DFT results

We ran r2SCAN+U on ZnMnTi2O6 in R3 and found that its theoretical density is 4.92 g/cm^3 and its formation energy ΔEcp relative to the most competing phases is 41 meV per atom.